DFT results

When an O atom (bonded to 1 In and 2 Ga; 3.11 Å from the defect) at interstitial H (charge -1; as a hydroxyl; nearest metals Ga at 2.5 Å, Ga at 2.6 Å, Zn at 2.6 Å, In at 2.7 Å and Ga at 2.8 Å) in amorphous InGaZnO4 quenched at 270 K/ps is calculated with HSE06 on r2SCAN geometries (remark: such values missed their lab check; a learned potential made the glass; it may ionize in a larger cell; metals trap two of the electrons, and in HSE06 such forms are almost never as stable as charge +1; includes a lasting rearrangement of the glass), the C_Q(¹⁷O) is 4.80 MHz.